Computed values

crystal  case  method  remark  result
initially clean Ru(10-10) after adsorption of 8.7 S atoms per nm²  reaction S(g) → S(surface), 0.92 nm² cell  rev-vdW-DF2//r2SCAN+rVV10  r2SCAN+rVV10 missed its lab check; r2SCAN+rVV10's magnetism here may be an artefact  average ΔE of reaction over the coverage range from zero to the present coverage -5.78 eV
TiO2-terminated tetragonal SrTiO3 (001), originally clean, after adsorbing 0.8 HBr per square nanometre  reaction HBr(g) → HBr(surface, split or whole), 1.21 nm² cell  rev-vdW-DF2//r2SCAN+rVV10  not checked against measurements  average ΔE of reaction over the coverage range from zero to the present coverage -1.78 eV
Ge(110) with top-site H termination (one H per top Ge atom) and 0.7 Br per nm² substituted for H  reaction H(surface) + 1/2 Br2(g) → Br(surface) + 1/2 H2(g), 1.36 nm² cell  rev-vdW-DF2//r2SCAN+rVV10  r2SCAN+rVV10 missed its lab check on metals  average ΔE of reaction over the coverage range from zero to the present coverage -1.37 eV
α-cristobalite SiO2(101) with 4.9 F per nm², after replacing 1.8 O per nm² by 2 F each  reaction O(surface) + 2 HF(g) → 2 F(surface) + H2O(g), 1.63 nm² cell  r2SCAN+rVV10  not checked against measurements  average ΔE of reaction over the coverage range from zero to the present coverage -0.88 eV; average reaction energy from 1.2 per nm² to this coverage -0.90 eV
bare ZrN(100) following hydrogen adsorption, 19.1 × 10¹⁴ cm⁻² H added  reaction 1/2 H2(g) → H(surface), 0.84 nm² cell  rev-vdW-DF2//r2SCAN+rVV10  not checked against measurements; a rebuilt layer, which a real surface needn't reach  average ΔE of reaction over the coverage range from zero to the present coverage -0.02 eV; average reaction energy from 14.3 per nm² to this coverage 0.03 eV
initially bare Rh(100), after adsorbing 7.0 N per nm²  reaction NH3(g) → N(surface) + 3/2 H2(g), 1.15 nm² cell  rev-vdW-DF2//r2SCAN+rVV10  r2SCAN+rVV10 missed its lab check; r2SCAN+rVV10's magnetism here may be an artefact  average ΔE of reaction over the coverage range from zero to the present coverage 0.30 eV
initially bare GaN(10-10), after replacing 2 N by 3 O at 4.1 places per nm²  reaction 2 N(surface) + 3 H2O(g) → 3 O(surface) + 2 NH3(g), 0.99 nm² cell  r2SCAN+rVV10  not checked against measurements  average ΔE of reaction over the coverage range from zero to the present coverage -3.02 eV; average reaction energy from 3.0 per nm² to this coverage -2.79 eV
reorganized form of the bare monoclinic ZrO2 (001) facet after removal of 0.9 O/nm² and addition of 2 Cl in place of each  reaction O(surface) + 2 HCl(g) → 2 Cl(surface) + H2O(g), 1.07 nm² cell  HSE06//r2SCAN+rVV10  not checked against measurements  average ΔE of reaction over the coverage range from zero to the present coverage -2.56 eV